Crystal & System & Theory & Remark & Energy required to push the molecule through the adsorbed layer, relative to the gas [eV] \\
\hline
adsorbed IrF6 on Ir(211) with preadsorbed F at 11.0 atoms/nm² & slab cell with a surface area of 1.09 nm² & RPBE//rev-vdW-DF2 & a rough estimate, and no saddle; the path's top lies elsewhere & 0.66 \\
TiCl4 on CH3CH(CH2)CH3-covered, Al-terminated Al3Ti(110) (CH3CH(CH2)CH3 coverage 3.6 nm⁻²) & slab cell with a surface area of 1.4 nm² & optB88-vdW//rev-vdW-DF2 & a rough estimate, and no saddle & 0.27 \\
Al(N(CH3)2)3 adsorbed on Al-terminated RuAl(100) precovered with 1.9 (EtCp) per nm² & 1.61 nm² cell & RPBE//rev-vdW-DF2 & the layer has a lower arrangement that the search missed; the search may have missed a lower arrangement of the layer; a rough estimate, and no saddle & 0.90 \\
SiH3N(CH3)2 adsorbed on Si-terminated NbSi2(10-12) precovered with 6.5 Br per nm² & 1.53 nm² cell & r2SCAN+rVV10//rev-vdW-DF2 & a rough estimate, and no saddle; the path's top lies elsewhere & 0.55 \\
SiH3N(CH3)2 adsorbed on Si-terminated Mo3Si(110) precovered with 5.9 I per nm² & slab cell with a surface area of 1.35 nm² & r2SCAN+rVV10//rev-vdW-DF2 & a rough estimate, and no saddle; the path's top lies elsewhere & 1.00 \\
SiH3CH3 adsorbed on Si-terminated TaSi2(10-12) precovered with 7.9 Br per nm² & slab cell with a surface area of 1.53 nm² & rev-vdW-DF2 & the layer has a lower arrangement that the search missed; may include a further rebuilding of the surface; a rough estimate, and no saddle; the path's top lies elsewhere & 1.05 \\
Al(N(CH3)2)3 adsorbed on Al-terminated θ-CuAl2(001) precovered with 8.2 Cl per nm² & 1.83 nm² cell & r2SCAN+rVV10//rev-vdW-DF2 & a rough estimate, and no saddle; the path's top lies elsewhere & 1.01 \\
adsorbed Al(CH3)3 on Mo(110) with preadsorbed Cl at 8.0 atoms/nm² & slab cell with a surface area of 1.12 nm² & rev-vdW-DF2 & a rough estimate, and no saddle; the path's top lies elsewhere & 0.31 \\